A random alloy of Ba0.892Sr0.108O (space group Fm-3m) was studied in r2SCAN meta-GGA, where its mean nearest neighbour distances (Ba–O) equals 2.76 Å and its mean nearest neighbour distances (Sr–O) equals 2.66 Å.